crystal	space group	case	theory	remark	result
Mg$_6$GeO$_8$	No. 225	-	HSE06 hybrid DFT	-	magnetization M 0.00 μB/atom
(0 1 1)-oriented CaRh$_3$Si$_2$ surface	No. 74	-	r2SCAN meta-GGA	-	vacuum work function 2.82 eV
Cu2HgO4	I41/a	-	r2SCAN meta-GGA	-	shear modulus 43 GPa; elastic modulus 118 GPa
TaGe$_2$ (tantalum digermanide)	No. 180	(11$\bar{2}$1) slab	r2SCAN meta-GGA	-	r2SCAN energy change on adsorption of N$_2$ without dissociation -0.97 eV
Zn$_{16}$Nb$_7$SbN$_{24}$	No. 6	-	r2SCANh	-	mean atomic volume 12.6 Å³ per atom
BaSrTa2O7	Immm	-	G₀W₀@r2SCAN (with r2SCAN's spin-orbit coupling added)	-	calculated min. direct gap (G0W0, incl. SOC) 4.68 eV; calculated difference between the direct and fundamental band gaps (G0W0+SOC) 0.48 eV
LiMg$_2$AlSe$_4$	No. 121	-	HSE06 hybrid DFT	-	mean atomic volume 24.9 Å³ per atom
(2 4 $\bar{1}$)-oriented Hf$_4$C$_3$ surface	No. 15	-	r2SCAN meta-GGA	on (24−1), O next to Hf, H to C	adsorption energy ΔE$_{ads}$ of H$_2$O dissociated into neighboring fragments, calculated with r2SCAN -1.69 eV
Nb$_2$C (diniobium carbide)	No. 164	dilute K solute	r2SCAN meta-GGA	-	enthalpy of solution of K substituting for Nb 6.48 eV; solution energy of K on the Nb site at saturation 6.48 eV; volume change per K atom substituting for Nb 6.3 Å^3; K_Nb–vacancy binding energy 1.12 eV
(0 0 1)-oriented Si$_2$BSb surface	No. 122	-	r2SCAN meta-GGA	-	surface formation energy 1.19 J m-2
Ca$_2$LaAgF$_8$	No. 139	substitutional strontium on the lanthanum site	the study of a defect (r2SCAN, along one configuration coordinate)	-	full width at half height of the defect luminescence band at 300 K 0.77 eV; Huang–Rhys parameter S of the defect center 37.2
Sn4(CO3)Br6·H2O	P21/m	-	r2SCAN+rVV10	-	crystal density 4.78 g cm⁻³; energy above the lowest-energy combination of other phases 71 meV/atom; cohesive energy 3.78 eV atom⁻¹
TiMn$_3$	No. 8	-	r2SCAN meta-GGA	-	formation energy -0.08 eV atom⁻¹
R-niobium pentoxide	-	substitutional lithium on the niobium site	the study of a defect in HSE06 (with r2SCAN's lattice and size correction)	-	HSE06 acceptor ionisation energy of the defect, measured from the top of the valence band 1.24 eV
CuAlSeS	No. 9	-	r2SCAN meta-GGA	-	electronic contribution to the dielectric constant from r2SCAN 6.38
ZnGeAsP	Cc	-	the study of doping limits (r2SCAN, against HSE06's band edges)	-	E$_{pin}$(p-type) − E$_{VBM}$ -0.26 eV; CBM energy minus n-type Fermi-level pinning energy 0.43 eV
(1 0 0)-oriented BiAuTe surface	No. 12	-	r2SCAN+rVV10	-	surface formation energy 0.28 J m-2
Mg2ZrCu	I4/mmm	-	r2SCAN meta-GGA	-	mean atomic volume 19.1 Å³ per atom
(10$\bar{1}$0)-oriented Al$_4$SnC$_4$ surface	No. 186	-	r2SCAN meta-GGA	-	surface formation energy 1.65 J m-2
(11$\bar{2}$0)-oriented SrGaAs surface	No. 156	-	r2SCAN meta-GGA	on (11−20), next to Ga and Sr	r²SCAN barrier height E$_b$ for dissociative chemisorption of gaseous NH$_3$ 0.21 eV; energy barrier for NH$_3$ dissociation from the molecularly adsorbed state (r²SCAN) 1.00 eV; TS energy for NH$_3$ bond scission calculated with the r2SCAN meta-GGA 0.206 eV; adsorption energy ΔE$_{ads}$ of NH$_3$ dissociated into neighboring fragments, calculated with r2SCAN -1.39 eV
(1 1 1)-oriented CePt$_3$B surface	No. 99	-	RPBE	-	ΔE_H (RPBE) -0.34 eV; ΔE_S (RPBE) -1.375 eV; RPBE adsorption energy difference E$_{ads}$(H) − E$_{ads}$(S) 1.04 eV
Bi$_2$MgO$_6$ (magnesium bismuthate)	No. 136	-	r2SCAN+rVV10	-	area-averaged γ of the equilibrium crystal shape (ECS) 1.22 J m-2; equilibrium crystal shape (ECS) flatness 1; formation energy at a particle size of 5 nm -1.330 eV atom⁻¹
BaSn2O2(OH)2	P21/m	-	r2SCAN+rVV10	-	bulk modulus B 33 GPa
Ga2V3O8	Cmce	-	r2SCAN+rVV10	-	calculated electronic band gap 0.05 eV